DFT results

With r²SCAN on r²SCAN+rVV10 geometries, we obtain for an N atom (in C4H12N, which has no bond to the surface; bonded to 3 H and C; donating 2 H bonds to O) of reacted BuNH2 (turned into C4H12N (with H from the slab, with no bond to the surface)) on O-terminated TiN(111) (1 ML of O on the sites of the next N layer, with H on one third of the O atoms) (adsorbed at a surface density of 1.08 × 10¹⁴ per cm²) (remark: an idealized termination; other products may be lower; the hole is probably overscreened in this small cell; a charge-transfer final state, so the main line may lie higher) a N Bader charge (core-hole state, incl. hole charge) of -1.36 e and a Bader electron gain ΔN of the adsorbate in response to core ionization (overestimates the transferred charge) of 0.56.
With r²SCAN, we obtain for Ta on Si's site in beta-Si3N4 (space group P63/m) (charge +1) a Bader charge of one N atom 3.4 Å from the defect center of -2.31 e.